First-principles data

Q: What does DFT-r2SCAN give for MnPt₂Al (110) (P4/mmm, no. 123) (16.1 Å film) (remark: not the ground state)?
A: The density of electronic states g(E) within roughly 0.2 eV on either side of the Fermi level is 0.322 states/eV per atom, the spin polarisation near the Fermi level is -7.30 % and the largest on-site spin moment is 4.488 Bohr magnetons.

Q: What does r2SCAN+rVV10 give for a neutral arsenic monovacancy (4-fold site) in Y₂Ni₄CuAs₃ (P4̄m2, no. 115) (30-atom cell, from the pure elements)?
A: The formation enthalpy is 3.79 eV.

Task: estimate the DFT-PBEsol result for gallium substituting for cadmium (site 2 of 3) in Cd₃PI₃ (Pm, no. 6) (1 in 12).
Answer: total spin magnetic moment of the cell 0.926 Bohr magnetons and largest on-site spin moment 0.211 Bohr magnetons

Q: What does DFT-r2SCAN give for a neutral nitrogen monovacancy (site 5 of 6) in Zr₄TiNbN₆ (P3m1, no. 156) (48-atom cell, from the pure elements)?
A: The formation enthalpy is 2.43 eV.

Task: estimate the DFT-r2SCAN result for the (11-20) surface of Cs3RbNa2As2 (P3m1) (5.4 Å film).
Answer: electron affinity (EA) 1.62 eV

Q: What does r2SCAN+SOC give for WRh₂Cu (100) (I4/mmm, no. 139) (9.6 Å film)?
A: The density of electronic states g(E) within roughly 0.2 eV on either side of the Fermi level is 0.801 states/eV per atom.

Q: What does DFT-PBEsol give for Zr₃MnAl₃Si₂ (101̄0) (P6̄2m, no. 189) (17.0 Å film)?
A: The work function is 3.69 eV.

Q: What does DFT-HSE06 give for Sc₄AgZn₂Al (101̄0) (R3̄m, no. 166) (4.1 Å film) (remark: doubtful: it includes the strain energy of another functional's geometry)?
A: The surface formation energy is 1.50 J/m².

Task: estimate the DFT-HSE06 result for YBiC₃N₆ (R3c, no. 161).
Answer: mixing energy relative to Y₂C₃N₆ and Bi₂C₃N₆ in the R3̄c structure -3.727 meV per atom

Task: estimate the r2SCAN+SOC result for TiBi₂ (100) (Fddd, no. 70) (7.2 Å film) (remark: doubtful: it includes the strain energy of another functional's geometry).
Answer: surface formation energy 0.64 J/m²

Q: What does DFT-PBEsol give for BeZn₃Se₄ (100) (I4̄2m, no. 121) (5.5 Å film)?
A: The computed smallest direct gap is 0.790 eV.

Q: What does DFT-HSE06 give for a neutral H interstitial in TaMn2S6 (C2/m) (27-atom cell, from the pure elements) (remark: doubtful: it includes the strain energy of another functional's geometry)?
A: The formation enthalpy is 0.60 eV.

Task: estimate the DFT-HSE06 result for the (10-10) surface of ScPtNiGa (P63mc) (10.8 Å film).
Answer: work function 3.77 eV

Q: What does DFT-HSE06 give for the (100) surface of BeHg3Te4 (I-42m) (15.7 Å film) (remark: doubtful: the cells may differ in a second way, such as a distortion that only some of them made, so their differences needn't come from the stated change)?
A: The computed smallest direct gap is 1.490 eV.

Q: What does MACE-MPA-0 (machine-learned potential) give for YFeB (P4/nmm, no. 129)?
A: The cell volume per atom is 16.2 Å³/atom.

Task: estimate the GW (G0W0 from r2SCAN) result for a neutral tellurium-on-tin antisite defect (next to 5 S and 1 Te) in Sn₂Pt₂S₇Te (Cm, no. 8) (24-atom cell) (remark: doubtful).
Answer: computed maximum bandgap in the neighbourhood of the Fermi energy 0.836 eV and computed ε(lowest unoccupied) − ε(highest occupied) 0.836 eV

Task: estimate the HISS result for the (100) surface of YIr2P2 (P4/nmm) (6.1 Å film).
Answer: density of electronic states g(E) within roughly 0.2 eV on either side of the Fermi level 0.260 states/eV per atom

Task: estimate the HSE03+SOC result for the (001) surface of BaIrIn2 (Cmcm) (16.1 Å film).
Answer: computed VBM–CBM gap 0.00 eV

Task: estimate the DFT-PBEsol result for AuSnSb (R3, no. 146).
Answer: density of electronic states g(E) within roughly 0.4 eV on either side of the Fermi level 0.466 states/eV per atom

Task: estimate the DFT (LDA) result for fluorine substituting for nitrogen in NbMoN₂ (P6₃/mmc, no. 194) (6.25% F) (remark: doubtful: the cells may differ in a second way, such as a distortion that only some of them made, so their differences needn't come from the stated change).
Answer: density of electronic states g(E) within roughly 0.4 eV on either side of the Fermi level 0.310 states/eV per atom

Q: What does AM05 give for a neutral zinc monovacancy (site 1 of 3) in CaZn₁₁ (I4₁/amd, no. 141) (24-atom cell, Ca-rich) (remark: doubtful: it includes the strain energy of another functional's geometry)?
A: The formation enthalpy is 0.69 eV.

Q: What does SCAN+rVV10 give for Hf₅ZrVN₇ (R3m, no. 160) (remark: not the ground state; doubtful)?
A: The density of electronic states g(E) within roughly 0.4 eV on either side of the Fermi level is 0.395 states/eV per atom.

Q: What does DFT-r2SCAN give for a neutral tantalum monovacancy (8-fold site) in Ta₄Mo₃ (I4/mmm, no. 139) (35-atom cell)?
A: The average outward displacement of the defect's nearest neighbors is -0.056 Å and the max. displacement of host atoms is 0.064 Å.

Task: estimate the PET-OMat-S+D3(BJ) (machine-learned potential) result for a neutral gallium monovacancy (site 4 of 6) in Ga₆AlSb₇ (P1, no. 1) (28-atom cell, from the pure elements).
Answer: formation enthalpy 1.88 eV